Computed values

AuInBi in R-3m / DFT-HSE06 / calculated band gap: 0.00 eV
Ca₂MgRh₃, slab model of the (101̄0) surface, ~10 Å thick, indexed on the ordered crystal's axes, outermost Ca replaced by La / HISS / calculated band gap: 0.00 eV
In₂AlTe₃ in C2/m / HSE06+D3 / calculated band gap: 1.83 eV
Sr₂Ca₄La (112̄0) in P3m1, film thickness 9.7 Å / HISS / calculated band gap: 0.00 eV
Ag₂Ga₂SSe₃ (100) in C2, film thickness 5.4 Å / DFT-HSE06 / calculated band gap: 2.51 eV
La2SnO, (001) film, about 9 Å thick (on the ordered crystal's own axes) / DFT-HSE06 / calculated band gap: 0.00 eV
Sc₄PtCu₂Ga in R3̄m / DFT-HSE06 / calculated band gap: 0.00 eV
spinel ZnGa₂O₄ in Fd3̄m / DFT-HSE06 / calculated band gap: 4.34 eV
FeBi2SnO6 in P21/c / PBEsol+U / calculated band gap: 1.44 eV
IrSbAs (001) in P2₁/c, film thickness 8.8 Å / HISS / calculated band gap: 0.00 eV [lab value: bulk IrSbAs (phase not stated): band gap = 0.4 eV (ceramic, thermal gap, approximate, from data up to 800 K, resistivity vs temperature)]
Ti₃AsSe₃ (0001) in P6₃/m, film thickness 7.0 Å / DFT-HSE06 / calculated band gap: 0.52 eV
TiSe, slab model of the (112̄0) surface, thickness: approx. 8 Å / HISS / calculated band gap: 0.00 eV